DFT results

HSE06 on r2SCAN geometries run on amorphous InGaZnO4 (a-InGaZnO4), O atom (bonded to 1 In and 2 Ga; 2.80 Å from the defect) at interstitial H (charge -1; as H on metal; nearest metals Zn at 1.7 Å, In at 1.8 Å, Ga at 2.9 Å, Zn at 3.0 Å and In at 3.2 Å) (remark: such values missed their lab check; a learned potential made the glass; usually not the lowest form at this charge; includes a lasting rearrangement of the glass) finished: ¹⁷O quadrupolar coupling constant C_Q = 6.03 MHz